[B3LYP-D4/C-PCM with 12 explicit outer waters] aqueous [WO2(C3H3O4)(OH)(H2O)], octahedral, singlet, ligand bound by 2 carboxyl O, protonated at carboxyl O; ligand, in any protonation state: malonate: mean W–O_carboxyl distance = 2.149 Å, average tungsten–oxo bond length = 1.740 Å, average W–OH bond length = 1.893 Å, average W–OH₂ bond length = 2.221 Å, number of hydrogen bonds accepted from the solute by outer-shell water molecules = 4, H-bond count with outer waters (solute as acceptor) = 4